In2Ga3P4Sb (Cm, #8) by PET-MAD-S 1.6 (machine-learned potential) -> shear modulus (Hill average) 37.64 GPa, Young's modulus (Hill average) 94.86 GPa, Poisson's ratio (Hill average) 0.260, Vickers hardness (empirical estimate) 5.684 GPa, longitudinal speed of sound in a polycrystal 4.933 km/s, transverse speed of sound in a polycrystal 2.809 km/s
Hf4Ga3Al (Pmm2, #25) by PET-OMat-S (machine-learned potential) -> shear modulus (Hill average) 64.48 GPa, Young's modulus (Hill average) 163.1 GPa, Poisson's ratio (Hill average) 0.265, longitudinal speed of sound in a polycrystal 4.395 km/s, transverse speed of sound in a polycrystal 2.486 km/s, elastic Debye temperature 309.0 K